DFT results

Compound	System	Functional	Remark	Result
largely disordered Au₃Ca deposited on a-Al₂O₃, with 2 interfacial O atoms per nm²	-	DFT-r2SCAN	a learned potential made the glass	work function of the parted electrode 3.237 eV; unrelaxed work of separation 2.170 J/m²
crystalline HfC on amorphous Al2O3 with 2 O/nm² between them	-	DFT-r2SCAN	a learned potential made the glass	work function of the parted electrode 5.411 eV; unrelaxed work of separation 2.867 J/m²
P63mc AlN(10-10) on Pmc21 AlGaN2(010) [wurtzite (10-10)]	-	r2SCAN+rVV10 with HSE06 band edges	-	valence offset (film less substrate) -0.45 eV; conduction offset (film less substrate) 0.81 eV
HfIr₃/InAs(110)	-	r2SCAN with HSE06 band edges	this method failed its lab check	electron barrier -0.43 eV; hole barrier 0.68 eV
ZrPt₃/AlN(0001)	-	DFT-r2SCAN	-	interface energy 2.00 J/m²
crystalline AgZr on amorphous HfO2	-	DFT-r2SCAN	a learned potential made the glass	work function of the parted electrode 3.510 eV; unrelaxed work of separation 2.873 J/m²
orthorhombic BaSiO₃(001) with a cubic BaZrO₃(110) overlayer	-	r2SCAN+rVV10	-	work of separation 0.78 J/m²; shortest distance across 2.27 Å; interface dipole 1.33 eV
junction between Zn₀.₇₅Cd₀.₂₅S₀.₈₁₂₅Se₀.₁₈₇₅ and ZnₓCd₁₋ₓS (x = 0.6875) grown on Zn₀.₆₈₇₅Cd₀.₃₁₂₅S(001)	-	HSE06 + SOC	-	electron barrier from the first layer into the second -0.050 eV; hole barrier from the first layer into the second 0.198 eV; calculated first layer's gap 2.671 eV; calculated second layer's gap 2.819 eV
Pm-3m TiRu(111) on Cm AlGa3N4(010) [wurtzite (11-20)]	-	r2SCAN+rVV10	this method failed a lab check: work of separation	work of separation 3.29 J/m²
Sn(100)/ZrSiO₄(100)	-	r2SCAN+rVV10	this method failed a lab check: a work of adhesion's change between two substrates	work of separation 0.64 J/m²; work of adhesion (at most twice the metal's surface energy) 0.64 J/m²; contact angle 86 degrees
P-3m1 Co2AlSi2(0001) on Pm-3m TiTc(111)	-	r2SCAN+rVV10	-	work of separation 4.54 J/m²; shortest distance across 2.40 Å; contact potential 0.73 eV
Co impurity at the Ni site of the NiSi(010)/Si(001) heterointerface	1.69×10¹⁴ per cm²	DFT-HSE06	an idealized interface; the same calculation in r2SCAN failed its lab check	segregation energy (from the interior of NiSi) -0.09 eV; shift of the electron barrier (doped less clean) 0.01 eV